First-principles data

Q: What does r²SCAN give for an O atom (bonded to 4 In; 3.98 Å from the defect) at interstitial H (charge -1; as a hydroxyl; nearest metals In at 2.6 Å, In at 2.7 Å, In at 3.0 Å, In at 3.2 Å and In at 3.2 Å) in am-In2O3 (remark: such values missed their lab check; a learned potential made the glass; it may ionize in a larger cell; metals trap two of the electrons, and in HSE06 such forms are almost never as stable as charge +1; includes a lasting rearrangement of the glass; the sign means little, as η is near 1)?
A: The quadrupole coupling C_Q of ¹⁷O is 1.26 MHz and the field-gradient asymmetry η is 0.92.

Task: estimate the HSE06 on r2SCAN geometries result for an O atom (bonded to 2 In, 1 Ga and 1 Zn; 3.05 Å from the defect) at interstitial H (charge +1; as a hydroxyl; nearest metals Zn at 2.4 Å, In at 2.6 Å, In at 2.7 Å, Zn at 2.9 Å and Zn at 3.0 Å) in amorphous InGaZnO4 (cooled at 3 K/ps) (remark: such values missed their lab check; a learned potential made the glass).
Answer: quadrupole coupling C_Q of ¹⁷O 1.84 MHz

Q: What does r²SCAN give for an O atom (bonded to 2 In and 2 Zn at 1.99 to 2.28 Å) in amorphous 1:3:6 indium-gallium-zinc oxide (defect-free, quenched sample 2) (remark: such values missed their lab check; a learned potential made the glass)?
A: The quadrupole coupling C_Q of ¹⁷O is 1.61 MHz and the field-gradient asymmetry η is 0.45.

Q: What does r²SCAN give for an O atom (neighbours Ga at 1.85 Å (which has 4 O), Ga at 2.02 Å (5 O), In at 2.04 Å (4 O); 2.77 Å from the defect) at interstitial H (charge -1; as H on metal; nearest metals In at 1.8 Å, In at 2.2 Å, Ga at 2.6 Å, In at 2.8 Å and In at 3.4 Å) in amorphous In-Ga-Zn oxide (In:Ga:Zn = 3:1:1) (remark: such values missed their lab check; a learned potential made the glass; usually not the lowest form at this charge; includes a lasting rearrangement of the glass)?
A: The quadrupole coupling C_Q of ¹⁷O is 5.01 MHz and the field-gradient asymmetry η is 0.34.

Q: What does r²SCAN give for an O atom (bonded to 3 In and 1 Ga; 2.85 Å from the defect) at interstitial H (charge -1; as H on metal; nearest metals Ga at 1.7 Å, In at 2.0 Å, Ga at 3.3 Å, In at 3.3 Å and In at 3.4 Å) in In-Ga-O in the amorphous phase (In:Ga at. ratio 1:1) (remark: such values missed their lab check; a learned potential made the glass; usually not the lowest form at this charge)?
A: The quadrupole coupling C_Q of ¹⁷O is 2.38 MHz and the field-gradient asymmetry η is 0.80.

Task: estimate the r²SCAN result for an O atom (bonded to 2 Ga and 1 Zn at 1.81 to 2.00 Å) in amorphous 1:4:1 indium-gallium-zinc oxide (defect-free, quenched sample 2) (remark: such values missed their lab check; a learned potential made the glass).
Answer: quadrupole coupling C_Q of ¹⁷O 4.72 MHz and field-gradient asymmetry η 0.72

Q: What does LAK on r2SCAN geometries give for an O atom (bonded to 3 Ga at 1.86 Å) in amorphous 1:3:2 indium-gallium-zinc oxide (defect-free, quenched sample 1) (remark: such values missed their lab check; a learned potential made the glass)?
A: The quadrupole coupling C_Q of ¹⁷O is 5.49 MHz.

Task: estimate the r²SCAN result for an O atom (bonded to 1 In and 3 Ga; 2.81 Å from the defect) at an O vacancy holding one H (charge +1; as H on metal; the missing O was bonded to 1 In and 3 Ga; nearest metals Ga at 2.1 Å, Ga at 2.1 Å, In at 2.2 Å, Ga at 2.4 Å and Ga at 3.2 Å) in In-Ga-O in the amorphous phase (In:Ga at. ratio 1:2) (remark: such values missed their lab check; a learned potential made the glass).
Answer: quadrupole coupling C_Q of ¹⁷O 4.31 MHz and field-gradient asymmetry η 0.52

Q: What does LAK on r2SCAN geometries give for an O atom (bonded to 2 Ga and 2 Zn; to 2 Ga and 1 Zn without the defect; 3.03 Å from the defect) at interstitial H (charge -1; as H on metal; nearest metals Zn at 1.6 Å, Zn at 1.9 Å, Zn at 2.6 Å, Zn at 2.8 Å and Zn at 2.9 Å) in amorphous 1:1:4 indium-gallium-zinc oxide (remark: such values missed their lab check; a learned potential made the glass; usually not the lowest form at this charge; includes a lasting rearrangement of the glass)?
A: The quadrupole coupling C_Q of ¹⁷O is 5.37 MHz.

Task: estimate the LAK on r2SCAN geometries result for an O atom (bonded to 3 In at 2.05 to 2.08 Å) in In-Zn-O in the amorphous phase (In:Zn at. ratio 1:1) (defect-free, quenched sample 2) (remark: such values missed their lab check; a learned potential made the glass).
Answer: quadrupole coupling C_Q of ¹⁷O 4.32 MHz

Task: estimate the HSE06 on r2SCAN geometries result for an O atom (bonded to 2 In and 1 Zn; 2.59 Å from the defect) at interstitial H (charge -1; as H on metal; nearest metals Zn at 1.7 Å, In at 2.0 Å, In at 2.6 Å, Zn at 3.0 Å and Ga at 3.1 Å) in amorphous In-Ga-Zn oxide (In:Ga:Zn = 5:1:6) (remark: such values missed their lab check; a learned potential made the glass; usually not the lowest form at this charge; the sign means little, as η is near 1).
Answer: quadrupole coupling C_Q of ¹⁷O 3.20 MHz

Q: What does r²SCAN give for an O atom (bonded to 4 Zn; 3.72 Å from the defect) at an O vacancy holding one H (charge -1; as H on metal; the missing O was bonded to 1 Ga and 3 Zn; nearest metals Zn at 1.5 Å, Zn at 1.6 Å, Zn at 1.8 Å, Zn at 2.0 Å and Zn at 3.3 Å) in amorphous Ga-Zn oxide (Ga:Zn = 1:2) (remark: such values missed their lab check; a learned potential made the glass; metals trap two of the electrons, and in HSE06 such forms are almost never as stable as charge +1)?
A: The quadrupole coupling C_Q of ¹⁷O is -2.42 MHz and the field-gradient asymmetry η is 0.57.

Task: estimate the LAK on r2SCAN geometries result for an O atom (neighbours In at 2.06 Å (which has 5 O), In at 2.13 Å (4 O), In at 2.25 Å (6 O), In at 2.38 Å (5 O); 2.56 Å from the defect) at interstitial H (charge -1; as H on metal; nearest metals In at 1.9 Å, In at 2.0 Å, Ga at 3.2 Å, Ga at 3.3 Å and In at 3.3 Å) in amorphous In-Ga-Zn oxide (In:Ga:Zn = 2:1:1) (remark: such values missed their lab check; a learned potential made the glass; usually not the lowest form at this charge).
Answer: quadrupole coupling C_Q of ¹⁷O 1.45 MHz and field-gradient asymmetry η 0.30

Q: What does LAK on r2SCAN geometries give for an O atom (bonded to 2 In and 2 Zn; 3.44 Å from the defect) at interstitial H (charge +1; as a hydroxyl; nearest metals In at 2.5 Å, In at 2.7 Å, In at 2.7 Å, In at 2.7 Å and Zn at 2.7 Å) in amorphous 2:2:1 indium-gallium-zinc oxide (remark: such values missed their lab check; a learned potential made the glass; includes a lasting rearrangement of the glass; the sign means little, as η is near 1)?
A: The quadrupole coupling C_Q of ¹⁷O is -1.81 MHz.

Q: What does LAK on r2SCAN geometries give for an O atom (bonded to 1 In, 1 Ga and 1 Zn; 3.79 Å from the defect) at interstitial H (charge +1; as a hydroxyl; nearest metals In at 2.5 Å, In at 2.6 Å, Zn at 2.7 Å, In at 2.8 Å and Zn at 2.8 Å) in amorphous 1:1:2 indium-gallium-zinc oxide (remark: such values missed their lab check; a learned potential made the glass)?
A: The quadrupole coupling C_Q of ¹⁷O is 4.83 MHz.

Q: What does HSE06 on r2SCAN geometries give for an O atom (bonded to 1 In and 2 Ga; 2.77 Å from the defect) at an O vacancy holding one H (charge -1; as H on metal; the missing O was bonded to 1 In and 2 Ga; nearest metals Ga at 1.9 Å, In at 2.5 Å, Ga at 2.7 Å, In at 3.0 Å and In at 3.6 Å) in amorphous In-Ga-Zn oxide (In:Ga:Zn = 1:2:1) (remark: such values missed their lab check; a learned potential made the glass; metals trap two of the electrons, and in HSE06 such forms are almost never as stable as charge +1; includes a lasting rearrangement of the glass)?
A: The quadrupole coupling C_Q of ¹⁷O is 4.95 MHz.

Q: What does r²SCAN give for an O atom (bonded to 3 Ga; 2.50 Å from the defect) at an O vacancy (charge +2; the missing O was bonded to 3 Ga; nearest metals Ga at 1.8 Å, Ga at 2.2 Å, Ga at 2.4 Å, Ga at 2.4 Å and Ga at 3.2 Å) in am-Ga2O3 (remark: such values missed their lab check; a learned potential made the glass; includes a lasting rearrangement of the glass)?
A: The quadrupole coupling C_Q of ¹⁷O is 4.56 MHz and the field-gradient asymmetry η is 0.17.

Q: What does LAK on r2SCAN geometries give for an O atom (bonded to 2 Ga and 1 Zn at 1.85 to 1.91 Å) in amorphous 2:1:3 indium-gallium-zinc oxide (defect-free, quenched sample 1) (remark: such values missed their lab check; a learned potential made the glass)?
A: The quadrupole coupling C_Q of ¹⁷O is 4.66 MHz.

Q: What does r²SCAN give for an O atom (bonded to 4 In; 2.82 Å from the defect) at an O vacancy holding one H (charge -1; as H on metal; the missing O was bonded to 3 In; nearest metals In at 1.5 Å, In at 2.1 Å, In at 2.4 Å, Zn at 2.4 Å and In at 3.6 Å) in In-Zn-O in the amorphous phase (In:Zn at. ratio 2:1) (remark: such values missed their lab check; a learned potential made the glass; it may ionize in a larger cell; metals trap two of the electrons, and in HSE06 such forms are almost never as stable as charge +1; includes a lasting rearrangement of the glass)?
A: The quadrupole coupling C_Q of ¹⁷O is 1.88 MHz and the field-gradient asymmetry η is 0.30.

Q: What does HSE06 on r2SCAN geometries give for an O atom (bonded to 1 In, 1 Ga and 2 Zn at 1.91 to 2.21 Å) in amorphous 4:2:3 indium-gallium-zinc oxide (defect-free, quenched sample 2) (remark: such values missed their lab check; a learned potential made the glass)?
A: The quadrupole coupling C_Q of ¹⁷O is 2.71 MHz.

Task: estimate the r²SCAN result for an O atom (bonded to 3 In and 1 Zn; 3.19 Å from the defect) at an O vacancy (charge 0; the missing O was bonded to 2 In and 2 Zn; nearest metals In at 2.0 Å, In at 2.2 Å, Zn at 2.6 Å, Zn at 3.1 Å and In at 3.7 Å) in amorphous 2:1:2 indium-gallium-zinc oxide (remark: such values missed their lab check; a learned potential made the glass; it may ionize in a larger cell).
Answer: quadrupole coupling C_Q of ¹⁷O -3.72 MHz and field-gradient asymmetry η 0.82

Q: What does LAK on r2SCAN geometries give for an O atom (bonded to 1 Ga and 3 Zn; 3.00 Å from the defect) at an O vacancy (charge +2; the missing O was bonded to 1 In, 1 Ga and 2 Zn; nearest metals Ga at 1.9 Å, In at 2.4 Å, Zn at 2.4 Å, Zn at 2.9 Å and Zn at 3.0 Å) in amorphous 3:1:2 indium-gallium-zinc oxide (remark: such values missed their lab check; a learned potential made the glass; includes a lasting rearrangement of the glass)?
A: The quadrupole coupling C_Q of ¹⁷O is 3.51 MHz.

Task: estimate the LAK on r2SCAN geometries result for an O atom (bonded to 2 In and 1 Ga; 2.48 Å from the defect) at interstitial H (charge -1; as H on metal; nearest metals Ga at 1.7 Å, In at 1.7 Å, Ga at 2.6 Å, In at 2.9 Å and In at 3.4 Å) in In-Ga-O in the amorphous phase (In:Ga at. ratio 3:1) (remark: such values missed their lab check; a learned potential made the glass; usually not the lowest form at this charge; includes a lasting rearrangement of the glass).
Answer: quadrupole coupling C_Q of ¹⁷O 5.50 MHz

Q: What does r²SCAN give for an O atom (bonded to 4 In at 2.08 to 2.43 Å) in In-Zn-O in the amorphous phase (In:Zn at. ratio 5:1) (defect-free, quenched sample 2) (remark: such values missed their lab check; a learned potential made the glass)?
A: The quadrupole coupling C_Q of ¹⁷O is 2.25 MHz and the field-gradient asymmetry η is 0.79.